Simulation summary

[PET-OMat-S (machine-learned potential)] Nb₂PdSe₅S, 2D form: ΔE_mix vs. isostructural 2D PdNb₂S₆ and 2D PdNb₂Se₆ = -0.872 meV per atom